{"formula": "tetragonal In5GeS4", "sg": "I4/m, No. 87", "xc": "DFT-r2SCAN", "ρ [g/cc]": 5.741, "average nearest-neighbor distance [angstrom]": 2.724, "lattice constant a [angstrom]": 8.944, "c-axis length [angstrom]": 5.605, "mean In-site bond distance (CN = 6) [angstrom]": 2.822}